First-principles data

When a Si vacancy with added H near the interface of nitrided SiO2 on 4H-SiC(11-20) (2.2 Å into the 4H-SiC from interface 1) is calculated with DFT-HSE06 (remark: one site in one model), the total spin magnetisation in charge state -2 is 1 μB, the nearest-neighbour distance of the H atom (H–C), q = -2 is 1.098 Å, the IAO charge of the H atom, charge state -2 is 0.24 e and the maximum on-site spin moment from Hirshfeld partitioning, on C, charge state -2 is 0.55 μB.